crystal, symmetry, system, method, remark, E_surf [J m⁻²]
Ca2CuO2Cl2, No. 139, "(100)-oriented surface, 9.6 Å thick film", r2SCAN+D3(BJ), doubtful: it includes the strain energy of another functional's geometry, 1.1
In5P4Sb, No. 8, "(010)-oriented surface, 4.2 Å thick film", SevenNet-0 (machine-learned potential), -, 0.4